Simulation summary

PBE0-D3(BJ)//ωB97X-D3(BJ) run on the gas-phase dissociative electron attachment e⁻ + IrO2(OH)2 → IrO2(OH) + OH⁻ (remark: not checked against measurements) finished: thermochemical threshold energy at 0 K = 0.14 eV
r²SCAN-D4//ωB97X-D3(BJ) run on gas-phase ion-pair formation e⁻ + SiF3(hfac) → SiF3⁺ + hfac⁻ + e⁻, hfac: hexafluoroacetylacetonato (remark: not checked against measurements) finished: thermochemical threshold energy at 0 K = 9.65 eV
PBE0-D3(BJ)//ωB97X-D3(BJ) run on gas-phase dissociative electron attachment e⁻ + ZnCl(hfac) → ZnCl + hfac⁻, hfac: hexafluoroacetylacetonato (remark: not checked against measurements) finished: thermochemical threshold energy at 0 K = 0.18 eV
r²SCAN-D4//ωB97X-D3(BJ) run on the gas-phase dissociative ionization e⁻ + AlCl3(NCMe) → AlCl2(NCMe)⁺ + Cl + 2 e⁻, NCMe: acetonitrile (remark: not checked against measurements) finished: thermochemical threshold energy at 0 K = 10.99 eV
PBE0-D3(BJ)//ωB97X-D3(BJ) run on gas-phase dissociative electron attachment e⁻ + GaMe2(SMe) → GaMe2⁻ + SMe (remark: not checked against measurements) finished: thermochemical threshold energy at 0 K = 2.63 eV
ωB97M-V//ωB97X-D3(BJ) run on dissociative electron attachment to gas-phase MnI(CO)₃ yielding I⁻ and Mn(CO)₃ (remark: not checked against measurements; the double hybrid and the other functionals disagree; a ground state's spin is unsure) finished: thermochemical threshold energy at 0 K = -0.08 eV
r²SCAN-D4//ωB97X-D3(BJ) run on gas-phase dissociative ionization e⁻ + SnMe(OMe) → SnMe⁺ + OCH3 + 2 e⁻ (remark: not checked against measurements) finished: thermochemical threshold energy at 0 K = 10.10 eV
PBE0-D3(BJ)//ωB97X-D3(BJ) run on gas-phase dissociative electron attachment e⁻ + Hf(NH2)2(NMe2)2 → Hf(NH2)(NMe2)2⁻ + NH2 (remark: not checked against measurements) finished: thermochemical threshold energy at 0 K = 4.32 eV
PBE0-D3(BJ)//ωB97X-D3(BJ) run on the gas-phase dissociative electron attachment e⁻ + IrCp(NCMe) → Ir(NCMe)⁻ (as loosely held pieces) + Cp, NCMe: acetonitrile (remark: not checked against measurements) finished: thermochemical threshold energy at 0 K = 2.83 eV
r²SCAN-D4//ωB97X-D3(BJ) run on Sb–S bond scission on electron attachment to gas-phase SbS giving Sb⁻ and neutral S (remark: not checked against measurements) finished: thermochemical threshold energy at 0 K = 2.64 eV
ωB97M-V//ωB97X-D3(BJ) run on the gas-phase dissociative electron attachment e⁻ + AlF2Br → AlF2⁻ + Br (remark: not checked against measurements) finished: thermochemical threshold energy at 0 K = 2.19 eV
B2GP-PLYP-D3(BJ)//ωB97X-D3(BJ) run on the gas-phase ion-pair formation e⁻ + LaMe2(OH) → LaMe2⁺ + OH⁻ + e⁻ (remark: not checked against measurements) finished: thermochemical threshold energy at 0 K = 8.75 eV
PBE0-D3(BJ)//ωB97X-D3(BJ) run on e + CF₃CF=CH₂ → CH₂CFCF₂ + F+ + 2e (dissociative ionization, gas phase), parent molecule: 2,3,3,3-tetrafluoropropene finished: thermochemical threshold energy at 0 K = 22.19 eV
CCSD(T)//ωB97X-D3(BJ) run on gas-phase dissociative ionization e⁻ + AlMe2(OiPr) → AlMe2⁺ + OiPr + 2 e⁻ (remark: not checked against measurements) finished: thermochemical threshold energy at 0 K = 11.35 eV
ωB97M-V//ωB97X-D3(BJ) run on gas-phase dissociative attachment (e + CF₃NF₂ → NF₂⁻ + CF₃), parent molecule: pentafluoromethylamine (remark: not checked against measurements) finished: thermochemical threshold energy at 0 K = 1.65 eV
PBE0-D3(BJ)//ωB97X-D3(BJ) run on gas-phase dissociative electron attachment e⁻ + TeMe(NCO) → TeMe⁻ + NCO (remark: not checked against measurements) finished: thermochemical threshold energy at 0 K = 0.96 eV
CCSD(T)//ωB97X-D3(BJ) run on dissociative electron attachment to gas-phase InFCl yielding F⁻ and InCl (remark: not checked against measurements) finished: thermochemical threshold energy at 0 K = -0.69 eV
ωB97M-V//ωB97X-D3(BJ) run on dissociative electron attachment to gas-phase ZnBr₂ yielding Br⁻ and ZnBr (remark: not checked against measurements) finished: thermochemical threshold energy at 0 K = 0.54 eV
PBE0-D3(BJ)//ωB97X-D3(BJ) run on the gas-phase ion-pair formation e⁻ + SbHCl2 → SbCl2⁺ + H⁻ + e⁻ (remark: not checked against measurements) finished: thermochemical threshold energy at 0 K = 10.24 eV
B2GP-PLYP-D3(BJ)//ωB97X-D3(BJ) run on gas-phase dissociative electron attachment e⁻ + ZnMe(NHtBu) → Zn(NHtBu)⁻ + CH3 (remark: not checked against measurements) finished: thermochemical threshold energy at 0 K = 1.94 eV
r²SCAN-D4//ωB97X-D3(BJ) run on gas-phase dissociative electron attachment e⁻ + GeMe3(SiCl3) → GeMe3⁻ + SiCl3 (remark: not checked against measurements) finished: thermochemical threshold energy at 0 K = 1.99 eV
r²SCAN-D4//ωB97X-D3(BJ) run on the gas-phase dissociative ionization e⁻ + In(MeCp)Me2 → InMe2 + MeCp⁺ + 2 e⁻ (remark: not checked against measurements; a ground state's spin is unsure) finished: thermochemical threshold energy at 0 K = 10.18 eV
CCSD(T)//ωB97X-D3(BJ) run on gas-phase ion-pair formation e⁻ + P(iPr)Cl2 → PCl2⁻ + iPr⁺ + e⁻ (remark: not checked against measurements) finished: thermochemical threshold energy at 0 K = 8.65 eV
B2GP-PLYP-D3(BJ)//ωB97X-D3(BJ) run on gas-phase dissociative electron attachment e⁻ + AlH3(NMe3) → AlH3⁻ + NMe3 (remark: not checked against measurements) finished: thermochemical threshold energy at 0 K = 1.11 eV
PBE0-D3(BJ)//ωB97X-D3(BJ) run on dissociative electron attachment to gas-phase BiF₃ yielding F⁻ and BiF₂ (remark: not checked against measurements) finished: thermochemical threshold energy at 0 K = 1.08 eV
ωB97M-V//ωB97X-D3(BJ) run on the gas-phase dissociative electron attachment e⁻ + HfCl2(OH) → HfCl(OH)⁻ + Cl (remark: not checked against measurements) finished: thermochemical threshold energy at 0 K = 4.35 eV
CCSD(T)//ωB97X-D3(BJ) run on Ru(CO)₃⁺ + F + 2e⁻ channel in electron ionization of gaseous RuF(CO)₃ (remark: not checked against measurements) finished: thermochemical threshold energy at 0 K = 11.71 eV
r²SCAN-D4//ωB97X-D3(BJ) run on dissociative attachment of an electron to an isolated Ge(SH) molecule yielding SH⁻ and atomic Ge (remark: not checked against measurements; an atom's spin-orbit lowering may be too small) finished: thermochemical threshold energy at 0 K = 1.23 eV
ωB97M-V//ωB97X-D3(BJ) run on gas-phase ion-pair formation e⁻ + WCp2H → WCp2⁺ + H⁻ + e⁻ (remark: not checked against measurements) finished: thermochemical threshold energy at 0 K = 7.95 eV
B2GP-PLYP-D3(BJ)//ωB97X-D3(BJ) run on gas-phase reaction e + SF₂ → SF + F⁺ + 2e (remark: not checked against measurements) finished: thermochemical threshold energy at 0 K = 21.07 eV
r²SCAN-D4//ωB97X-D3(BJ) run on gas-phase dissociative electron attachment e⁻ + RhCp(CO)(PH3) → Rh(CO)(PH3) + Cp⁻ (remark: not checked against measurements) finished: thermochemical threshold energy at 0 K = 1.98 eV
r²SCAN-D4//ωB97X-D3(BJ) run on gas-phase dissociative ionization e⁻ + MeCpH → C5H5 (SMILES [C]1=CC=CC1) + CH3⁺ + 2 e⁻, parent molecule: 1-methylcyclopentadiene finished: thermochemical threshold energy at 0 K = 14.41 eV